Computed values

Ni-substituted tetragonal MoSi2(110) (one Mo site, 0.1 Å below the Mo/Si-terminated surface) was studied in r2SCAN+rVV10 on rescaled rev-vdW-DF2 geometries (remark: the same calculation in rev-vdW-DF2 missed its lab check on pure metals), where its substitution energy E_sub (Ni from FM bulk Ni, Mo to bulk Mo) equals -0.55 eV and its seg. energy (ref. like site at depth 4.6 Å, negative favors this site) equals -3.00 eV.

Within RPBE on rescaled rev-vdW-DF2 geometries, Sn in place of one Si atom 4.4 Å below the Si-terminated C54-TiSi2(111) surface (axes a < b < c) (remark: the same calculation in rev-vdW-DF2 missed its lab check on pure metals; the clean surface is partly reconstructed) is found to have an energy change on replacing one silicon atom with tin (source: solid α-tin, sink: solid silicon) of 1.44 eV.